Calculated properties

According to DFT-r2SCAN, TiTaRu2 in P4/mmm has a nearest neighbours (Ti–Ru) of 2.67 Å and a nearest neighbours (Ta–Ru) of 2.72 Å. According to DFT-r2SCAN, MnNiZn in Imm2 has a nearest neighbours (Mn–Ni) of 2.52 Å and a nearest neighbours (Ni–Zn) of 2.53 Å. According to r²SCAN+U+rVV10, TlCaVCl₆ in P312 has a mean Bader charge (Tl) of 0.80 e, a mean Bader charge (Ca) of 1.60 e, a mean Bader charge (V) of 1.80 e and a mean Bader charge (Cl) of -0.70 e. According to DFT-r2SCAN, K₂SrCr₂O₈ in R-3m has a distance to the next valence band of 0.05 eV. At the DFT-r2SCAN level, TaSBr in F-43m shows a theoretical least direct gap of 0.72 eV and a theoretical band gap with spin-orbit coupling of 0.30 eV. At the r²SCAN+U level, LiMn₂P₃O₁₀ in P2₁/m shows an energy above hull of 0.0 meV/atom and a density of 3.35 g/cm³. According to DFT-r2SCAN, ScCoGe3 in Cmmm has a theoretical band gap of 0.0 eV. At the DFT-r2SCAN level, Dy₂MgGe₂ in P4/mbm shows a plasma frequency of 2.66 eV, a rms Fermi velocity of 4.94 ×10⁵ m/s, a resistivity times mean free path of 35.5 ×10⁻¹⁶ Ω m², a lowest plasma frequency of 2.32 eV, a highest plasma frequency of 3.24 eV and a resistivity times mean free path along best axis of 23.8 ×10⁻¹⁶ Ω m². According to DFT-r2SCAN, NiPtSn in P21/m has a magnetisation of 0.013 T and a spin polarisation at Fermi level of -7 %. According to r²SCAN+rVV10 shifted to the HSE06 gap, ordered Sr₀.₅Ca₀.₅S in P6₃/mmc has a refractive index at 589 nm (across c) of 2.18 and a refractive index at 589 nm (along c) of 2.23. According to DFT-r2SCAN, Ce₂YNi₂Si₂ in R-3m has an interband ε2 (3 eV) of 13 and an interband ε2 (5 eV) of 9.7. At the r²SCAN+rVV10 level, La5Sb2NSe in P4/mmm shows a mean Bader basin volume (La) of 24.8 Å³, a mean Bader basin volume (Sb) of 44.1 Å³, a mean Bader basin volume (N) of 14.3 Å³ and a mean Bader basin volume (Se) of 39.6 Å³. At the r²SCAN+U level, Sr2YCo2GaO7 in Ima2 shows a distance to the next valence band of its spin of 0.00 eV. According to DFT-r2SCAN, Li₂AgPtCl₈ in P-1 has a theoretical least direct gap of 0.45 eV and a theoretical band gap with spin-orbit coupling of 0.40 eV. At the DFT-r2SCAN level, Y2AuGa3 in Fmmm shows an electrons per atom (filled shells, Y 4d) of 2.0, a band centre from the Fermi level (filled shells, Y 4d) of -2.48 eV, an electrons per atom (filled shells, Au 5d) of 9.5, a band centre from the Fermi level (filled shells, Au 5d) of -5.31 eV, an electrons per atom (filled shells, Ga 4s) of 1.1 and a band centre from the Fermi level (filled shells, Ga 4s) of -7.07 eV. According to DFT-r2SCAN, Pd₂Cu₂Al₃ in R-3m has a permittivity at 633 nm (ε1) of -5.3 and a permittivity at 633 nm (ε2) of 3.2.